ScLaZnO4 (I4mm, tetragonal) by DFT-r2SCAN -> theoretical density 5.858 g/cm³, average nearest-neighbour interatomic distance 1.980 Å, lattice parameter along the a axis 3.856 Å, lattice constant c 11.94 Å, Zn-site bond length averaged over the 5 nearest neighbours 1.941 Å
GeSc2Te4 (I-4m2) by DFT-PBE -> theoretical density 5.465 g/cm³, average nearest-neighbour interatomic distance 2.911 Å, lattice parameter along the a axis 5.905 Å, lattice constant c 11.73 Å, Sc-site bond length averaged over the 6 nearest neighbours 2.936 Å